First-principles data

r2SCAN on HSE06 geometries gives Cr substituting for B in c-BN (charge -1, spin 2, about Cs symmetry) a combined contribution of all boron atoms to the net spin magnetisation of 0.40 electrons, a combined contribution of all chromium atoms to the net spin magnetisation of 3.15 electrons and a combined contribution of all nitrogen atoms to the net spin magnetisation of 0.46 electrons. DD-PBE0 on HSE06 geometries gives a F–B defect pair (F_C–B_Si) in 4H-SiC (space group P63mc, hexagonal) (4H polytype, charge +1, spin 1/2, on the hexagonal site of Si and the quasi-cubic site of C, about C1 symmetry) (remark: this charge is never the stable one) a combined contribution of all boron atoms to the net spin magnetisation of 0.05 electrons, a combined contribution of all carbon atoms to the net spin magnetisation of 0.19 electrons, a combined contribution of all fluorine atoms to the net spin magnetisation of 0.10 electrons and a combined contribution of all silicon atoms to the net spin magnetisation of 0.66 electrons.